DFT results

WC predicts that Fe2Al in P-3m1 has a DOS within ~0.4 eV of E_F of 0.600 states/eV per atom, a spin polarization around the Fermi energy of -12.61 % and a maximum local spin moment of 2.197 μB. TM gives RhPt4Al5 in P4/m a mean atomic volume of 14.1 Å³/atom. PBEsol gives CuBSSe in I2_12_12_1 (remark: without LO-TO splitting) an ω_max(Γ) of 638 cm⁻¹. r2SCAN gives AgCu2AsTe4 in I-42m ((001) in-plane biaxial strain of +0.8%) a strain component in the direction normal to (001) of -1.069 %. HSE06 gives BeZn2OTe2 in P6_3mc a calculated band gap of 0.43 eV. OFR2 gives L12 TiIr3 in Pm-3m ((001) in-plane biaxial strain of +1%) a calculated band gap of 0.00 eV. LDA gives Ga2Al5As7 in R3m a mean atomic volume of 22.4 Å³/atom. r2SCAN predicts that CaPd2AsP3 in Imm2 ((001) in-plane biaxial strain of +2.4%) has a first-shell Pd bond distance (max.) of 2.848 Å and a strain component in the direction normal to (001) of -1.440 %. r2SCAN gives In3Ge in I4/mmm (cell parameters taken from In3Sn) (remark: doubtful) a DOS within ~0.2 eV of E_F of 0.471 states/eV per atom. PBEsol predicts that ordered InAs0.75Sb0.25 in R3m (remark: without LO-TO splitting) has an ω_max(Γ) of 213 cm⁻¹. r2SCAN gives CaYTeSe in R3m a DOS within ~0.2 eV of E_F of 0.400 states/eV per atom, an average v_F of 5.687 10⁵ m/s, a ħω_p (directional average) of 3.830 eV, a basal-plane Drude plasma energy ħω_p of 4.150 eV, a Drude plasma energy ħω_p along the c axis of 3.091 eV and a bulk resistivity × MFP, directional mean of 21.01 10⁻¹⁶ Ω m². EAM (force field) gives Ti3Mg2 in R-3m a mean atomic volume of 19.4 Å³/atom. r2SCAN gives Sc3In3Al2N8 in P2/m an average distance from Al to its 6 nearest neighbors of 2.152 Å. MACE-MPA-0 (machine-learned potential) predicts that Ta4Cr3 in I4/mmm has a G_VRH of 88.39 GPa, a VRH-averaged elastic modulus E of 236.2 GPa, an elastic modulus C11 of 430.1 GPa, an elastic modulus C12 of 154.0 GPa, an elastic modulus C13 of 149.5 GPa and an elastic modulus C33 of 400.7 GPa. PBEsol+DMFT gives Co5Li in P4/mmm a largest long-lived d-shell local moment in the paramagnetic state of 1.026 μB, an instantaneous d-shell moment (maximum over sites) of 1.676 μB and a ratio of the quasiparticle effective mass to the band mass of 2.666. r2SCAN-L predicts that Pb4Mg2S3Se3 in C2/m has a calculated lowest direct bandgap of 0.923 eV. LDA gives MnFe7N2 in I4/mmm (remark: doubtful: it includes the strain energy of another functional's geometry) a ΔH_f of -0.15 eV/atom. HSE06 gives TaW3Ni2 in Fmm2 a DOS within ~0.4 eV of E_F of 0.594 states/eV per atom, a highest zone-center phonon frequency of the computed cell of 362.5 cm⁻¹ and an alloy formation enthalpy from the I4/mcm parent compounds W2Ni and Ta2Ni of -14.47 meV atom⁻¹. LDA gives In2Al3P2Sb3 in R3m a ΔH_f of -0.20 eV/atom. LAK predicts that CdPtNiPb in F-43m has a mean atomic volume of 19.0 Å³/atom. HSEsol+SOC gives InGa2BAs4 in Cm a mean atomic volume of 21.1 Å³/atom. r2SCAN predicts that Cs2Na2SIBr in I4mm has an electron effective mass m* of 0.35 m₀. r2SCAN predicts that cubic K2LiAlH6 ((001) in-plane biaxial strain of -0.8%) has a calculated band gap of 3.10 eV. r2SCAN+rVV10 gives HfTiS4 in C2/c (on the lattice of HfZrS4) a lowest optical phonon frequency at Γ (imaginary shown as negative) of 35.91 cm⁻¹.